* t-ZrO2 (101)/cubic BeSe (111)B stack, lattice match 4: r2SCAN+rVV10 work of separation 1.42 J/m2, d_min (film–substrate) 1.47 Å, interface dipole -0.323 eV
* TiP (P63/mmc): r2SCAN shear modulus G 98 GPa, Young modulus 241 GPa